H5NP2 in C2/c, No. 15 | r2SCAN+D4 | density: 1.43 g/cm³
Ba2Sb2Zn in Ibam, No. 72 | r²SCAN | density: 5.36 g/cm³ | energy above competing phases: -64 meV/atom | cohesive energy: 3.21 eV/atom
Ac4O5Te in I-4m2, No. 119 | r²SCAN | density: 8.16 g/cm³ | energy above competing phases: 61 meV/atom | cohesive energy: 6.43 eV/atom
CuGa4NiS8 in C2, No. 5 | r²SCAN | density: 3.86 g/cm³ | cohesive energy: 3.78 eV/atom
IIrTe in F-43m, No. 216 | rev-vdW-DF2 | density: 8.31 g/cm³ | energy above competing phases: 53 meV/atom
Rb2TlAgS2 in C2 | r²SCAN | density: 4.44 g/cm³ | energy above competing phases: 58 meV/atom | cohesive energy: 2.85 eV/atom
NiSb4U2 in P-4m2, No. 115 | r2SCAN+rVV10 | density: 9.82 g/cm³
MgBe2N2 in P-3m1 | GGA-PBE | density: 3.03 g/cm³ | energy above competing phases: -81 meV/atom | cohesive energy: 4.93 eV/atom
AsFeMnO5 in C2/c, No. 15 | r2SCAN+U | density: 4.49 g/cm³ | energy above competing phases: 43 meV/atom
H6KTa in P-4m2, No. 115, no spin | GGA-PBE | density: 4.22 g/cm³ | cohesive energy: 2.78 eV/atom
MnO2 in C2/m | r2SCAN+U | density: 4.77 g/cm³ | energy above competing phases: 25 meV/atom [expt.: MnO2 (phase not stated): density 5.03 g/cm³ (synthetic)]
CsF5Ge in Fmm2, No. 42 | GGA-PBE | density: 2.06 g/cm³ | energy above competing phases: 12 meV/atom | cohesive energy: 4.07 eV/atom
SmMgScO4 in Pnma | r²SCAN | density: 5.76 g/cm³ | energy above competing phases: 83 meV/atom
AgScSe2 in R-3m | r2SCAN+D4 | density: 5.94 g/cm³ | energy above competing phases: 38 meV/atom [expt.: AgScSe2 (orthorhombic, AgErSe2 type, P212121): density 5.33 g/cm³ (X-ray density)]
Cd5Cl2Hg2S6 in Imm2, No. 44 | r2SCAN+rVV10 | density: 5.22 g/cm³ | cohesive energy: 2.65 eV/atom
KMn2N2 in I4/mmm, No. 139 | r²SCAN | density: 3.88 g/cm³ | energy above competing phases: 32 meV/atom | cohesive energy: 3.82 eV/atom | states at Fermi level: 0.82 per eV per atom
ordered K0.5Li0.5NiO2 in Cmcm, No. 63 | r2SCAN+U | density: 4.72 g/cm³ | energy above competing phases: 40 meV/atom
CrMo2O8Rb in P-3, No. 147 | r²SCAN | density: 3.77 g/cm³ | energy above competing phases: -23 meV/atom | cohesive energy: 5.44 eV/atom
HLuOS in C2/m, No. 12 | r2SCAN+rVV10 | density: 6.40 g/cm³ | cohesive energy: 5.37 eV/atom
Cl6CuNa2Ni in P21/c, No. 14 | r2SCAN+rVV10 | density: 3.22 g/cm³ | energy above competing phases: 43 meV/atom | cohesive energy: 3.31 eV/atom
BeCoP in F-43m, No. 216 | r²SCAN | density: 4.96 g/cm³ | cohesive energy: 4.18 eV/atom | states at Fermi level: 0.627 per eV per atom
Cs3S4Ta in Pnma, No. 62 | r2SCAN+rVV10 | density: 4.16 g/cm³ | energy above competing phases: -212 meV/atom | cohesive energy: 4.42 eV/atom
B2 RuTi | r²SCAN | density: 8.53 g/cm³ | energy above competing phases: -284 meV/atom | states at Fermi level: 0.23 per eV per atom
Br4ClCs3Mg in I4/mcm, No. 140 | r2SCAN+rVV10 | density: 3.83 g/cm³ | energy above competing phases: 41 meV/atom | cohesive energy: 3.28 eV/atom